Simulation summary

crystal & space group & case & theory & result \\
\hline
C$_2$GeSi$_2$Sn & Cm & +1% uniaxial strain along [010] & r²SCAN & longest distance from Ge to its first shell of neighbours 2.547 Å; mean transverse strain -0.181 % \\
BaO$_6$PbSn$_2$ & Amm2 & - & GW (G0W0@PBE) & theoretical smallest direct gap 2.326 eV \\